An ordered monolayer of the phosphonic acid C18H39O3P (R-PO(OH)2 → RPO3H* + ½ H2, R = octadecyl) on pristine (111) facet of Ir (4.49 molecules per nm², 2 per cell) was studied in rev-vdW-DF2 (remark: a proton has passed between the heads, so the equation gives their average form), where its number of gauche bonds in the tails equals 0 per cell, its mean number of bonds to the surface equals 2 per molecule and its mean bond length from the molecule's O to the surface's Ir equals 2.15 Å.
An ordered monolayer of the alcohol C10H5F17O (R-OH → RO* + ½ H2, R = 1H,1H,2H,2H-perfluorodecyl) on pristine (100) facet of Cu (2.63 molecules per nm², 1 per cell) was studied in rev-vdW-DF2, where its number of gauche bonds in the tails equals 0 per cell, its mean number of bonds to the surface equals 4 per molecule and its mean bond length from the molecule's O to the surface's Cu equals 2.17 Å.
Within rev-vdW-DF2, an ordered monolayer of the thiol C11H22S (R-SH → RS* + ½ H2, R = undec-10-enyl) on bare TiN(100) (3.2 molecules per nm², 2 per cell) is found to have a number of gauche bonds in the tails of 0 per cell, a mean number of bonds to the surface of 2 per molecule and a mean bond length from the molecule's S to the surface's Ti of 2.63 Å.
An ordered monolayer of the amine C4H11N (R-NH2 → RNH2*, R = butyl) on pristine (111) facet of Pt (3.75 molecules per nm², 1 per cell) was studied in rev-vdW-DF2, where its number of gauche bonds in the tails equals 0 per cell, its mean number of bonds to the surface equals 1 per molecule and its bond length from the molecule's N to the surface's Pt equals 2.16 Å.
An ordered monolayer of the phosphonic acid C10H6F17O3P (R-PO(OH)2 → RPO3* + H2, R = 1H,1H,2H,2H-perfluorodecyl) on pristine (111) facet of Al (2.42 molecules per nm², 1 per cell) was studied in rev-vdW-DF2, where its number of gauche bonds in the tails equals 0 per cell, its mean number of bonds to the surface equals 3 per molecule and its mean bond length from the molecule's O to the surface's Al equals 1.86 Å.
Within rev-vdW-DF2, an ordered monolayer of the alkyne C6H10 (C-H* + R-C≡CH → C-CH=CHR*, R = butyl) on H-covered diamond(111) with one H per top C site (4.56 molecules per nm², 1 per cell) is found to have a number of gauche bonds in the tails of 0 per cell, a mean number of bonds to the surface of 1 per molecule and a bond length from the molecule's C to the surface's C of 1.53 Å.
Within rev-vdW-DF2, an ordered monolayer of the carboxylic acid C9H18O2 (R-COOH → RCOO* + ½ H2, R = octyl) on bare Ti(0001) (3.85 molecules per nm², 2 per cell) (remark: r2SCAN+rVV10's magnetism here may be an artefact; a carboxylate has bent over, and binds through its carbon too; without spin, though the layer may be magnetic) is found to have a number of gauche bonds in the tails of 0 per cell, a mean number of bonds to the surface of 9 per molecule, a mean bond length from the molecule's O to the surface's Ti of 2.11 Å and a mean bond length from the molecule's C to the surface's Ti of 2.39 Å.
Within rev-vdW-DF2, an ordered monolayer of the phosphonic acid C18H39O3P (R-PO(OH)2 → RPO3H* + H*, R = octadecyl, H* on a surface anion) on bare monoclinic ZrO2(001) (3.73 molecules per nm², 1 per cell) (remark: includes a rearrangement of the surface) is found to have a number of gauche bonds in the tails of 0 per cell, a mean number of bonds to the surface of 3 per molecule and a mean bond length from the molecule's O to the surface's Zr of 2.32 Å.
Within rev-vdW-DF2, an ordered monolayer of the carboxylic acid C12H24O2 (R-COOH → RCOO* + ½ H2, R = undecyl) on pristine (111) facet of Rh (4.6 molecules per nm², 2 per cell) is found to have a number of gauche bonds in the tails of 0 per cell, a mean number of bonds to the surface of 2 per molecule and a mean bond length from the molecule's O to the surface's Rh of 2.08 Å.
An ordered monolayer of the phosphonic acid C11H23O3P (R-PO(OH)2 → RPO3H* + ½ H2, R = undec-10-enyl) on bare Ni(111) (3.21 molecules per nm², 1 per cell) was studied in rev-vdW-DF2, where its number of gauche bonds in the tails equals 0 per cell, its mean number of bonds to the surface equals 2 per molecule and its mean bond length from the molecule's O to the surface's Ni equals 1.96 Å.